Calculated properties

lautite (CuAsS), (001) surface plane, thickness t = 10.7 Å by GGA-PBEsol -> DOS near E_F (about ±0.2 eV) 0.425 states/eV per atom
PdCoFe2 (P4/mmm, #123) by GGA-PBEsol -> DOS near E_F (about ±0.2 eV) 0.727 states/eV per atom, avg. Fermi velocity v_F 3.384 10⁵ m/s, spin polarization near the Fermi level -59.45 %, max. atomic spin moment m_s 2.796 μB
ZrTa2N3 (P-62m, #189), (10-10) surface plane, thickness t = 9.2 Å by GGA-PBE -> DOS near E_F (about ±0.2 eV) 0.392 states/eV per atom
dhcp Ag, (0001) surface plane, thickness t = 16.5 Å by LDA -> DOS near E_F (about ±0.2 eV) 0.289 states/eV per atom
Al2Zn (Immm, #71), (001) surface plane, thickness t = 4.2 Å by GGA-PBEsol -> DOS near E_F (about ±0.2 eV) 0.443 states/eV per atom
SnSi2CGe2 (Imm2, #44), (100) surface plane, thickness t = 5.4 Å by GGA-PBE -> DOS near E_F (about ±0.2 eV) 0.315 states/eV per atom
WC-type ZrTe, (11-20) surface plane, thickness t = 15.2 Å by GGA-PBEsol -> DOS near E_F (about ±0.2 eV) 0.519 states/eV per atom
Al4Ni3Pt (Cmmm, #65), (100) surface plane, thickness t = 5.8 Å by r²SCAN -> DOS near E_F (about ±0.2 eV) 0.471 states/eV per atom